First-principles data

formula & system & functional & remark & result \\
\hline
neutral complex [Cd(CH2N5)2(H2O)4] in water & distorted octahedral, singlet, ligand bound by 2 ring N; ligand, in any protonation state: 5-aminotetrazolate & B3LYP-D4/C-PCM with no outer waters & - & oxygen–hydrogen bond length for the most positive hydrogen 0.970 Å; ZPVE 535.5 kJ/mol; coordination number of Cd 6 \\
clean (110) surface of GaAs & reaction Al(CH3)3(g) → Al(CH3)2* + CH3* (dissociative adsorption; Al(CH3)2 goes to the Ga atom and CH3 to the As atom) at two top atoms that face each other across a trough (bare Ga and bare As), 1.35 nm² supercell & RPBE//r²SCAN+rVV10 & not checked against measurements & adsorption energy of the reactant before it reacts (negative values mean binding) 0.01 eV; E(product) − E(separated reactants) 0.96 eV \\
dissociation of Al(Me-amd)(CH3)2* into Al(CH3)2* and Me-amd* on Co(0001) & Me-amd: N,N'-dimethylacetamidinate & rev-vdW-DF2 & this method missed its lab check; the top lies below the separated reactants or products & Ea from the adsorbed reactant 0.29 eV; energy of the activated complex relative to the reactant in the gas phase -1.38 eV \\
elemental silicon & (Si_i–Bi_Si) defect complex, charge 0, spin 1/2, about Cs symmetry, nucleus: Si with 4 Si at 2.29 to 2.36 Å, 3.69 Å from the atom with the most spin, mean of 2 alike & r²SCAN on HSE06 geometries & - & net unpaired spin inside the atomic Voronoi polyhedron 0.018 electrons \\
a Si vacancy near the interface of HfO2/SiO2 on Si(110) & 0.8 Å into the Si from interface 1, the upper (110) face of Si against SiO2, at a site bonded to 1 O + 3 Si & HSE06 hybrid DFT & one site in one model; one charge is only metastable; includes a wider rearrangement of the stack; this method missed its lab check; includes rebonding & energy level above the valence band of silicon for a vertical change of charge state from +1 to 0 0.66 eV; Franck-Condon relaxation energy in charge state 0 after the vertical transition from +1 0.94 eV; mass-weighted displacement ΔQ between charge states +1 and 0 24.1 amu^½ Å \\
interstitial oxygen in amorphous InGaZnO4 & at a site where it rests at charge 0 as a peroxide ion, with O bonded to Ga at 1.87 Å, Zn at 2.24 Å, and O bonded to Zn at 2.02 Å, Zn at 2.17 Å, In at 2.31 Å, Fermi level at the conduction band minimum, against ½O2 & r2SCAN meta-GGA & a learned potential made the glass; not checked against measurements, and a related check on crystals missed; one site in one model & formation energy at charge -2 -0.83 eV \\
amorphous SiO2 with one OH group per six Si atoms (Si36O75H6 model) & reaction Si-O + CH3OH → Si-OCH3 + H-O of one molecule with one Si-O bond, one bond selected for low ETS, r = 1.63 Å, CN(attacked Si) = 4 O, CN(leaving O) = 2 Si, θ(Si–O–Si) = 136° & r²SCAN on r²SCAN+rVV10 geometries & not checked against measurements; the glass is a bond-switching model; other bonds change too & E(pre-reaction complex) − E(empty glass) − E(free molecule) 0.08 eV \\
gallium(III) antimonide & point defect V_Ga, overall spin moment 1 μB when the defect charge is -2, 0 μB when it is -3 & r2SCAN meta-GGA & depends on the cell's size; such values missed their lab check & E_rel (q = -2, from the q = -3 geometry) 0.03 eV; dimensionless Huang–Rhys coupling constant S for the defect relaxing in charge state -2 from its charge -3 geometry 3.4; energy of the effective phonon mode at charge -2, 1D configuration coordinate for the -2/-3 transition 9 meV; E_rel (q = -3, from the q = -2 geometry) 0.05 eV; dimensionless Huang–Rhys coupling constant S for the defect relaxing in charge state -3 from its charge -2 geometry 4.1; energy of the effective phonon mode at charge -3, 1D configuration coordinate for the -2/-3 transition 10 meV \\